DFT results

Crystal; Symmetry; Theory; net magnetic moment μ [μB per atom]
PtCOI2; C2/c; r2SCAN+rVV10; 0.00